Calculated properties

## CaNi2SiAs [I4mm], (100) surface, film 7.9 angstroms in thickness
BLYP results
remark: doubtful: it includes the strain energy of another functional's geometry
γ_surf: 0.76 J/m^2